DFT results

At the r2SCAN level, a Zn atom (bonded to 4 O; 3.33 Å from the defect) at interstitial H (charge +1; as a hydroxyl; nearest metals In at 2.4 Å, In at 2.6 Å, Zn at 2.8 Å, Zn at 2.8 Å and Ga at 2.8 Å) in amorphous InGaZnO4 (cooled at 270 K/ps) (remark: such values missed their lab check; a learned potential made the glass; the sign means little, as η is near 1) shows a ⁶⁷Zn quadrupole coupling constant (C_Q) of -23.7 MHz and a quadrupolar asymmetry of 0.97.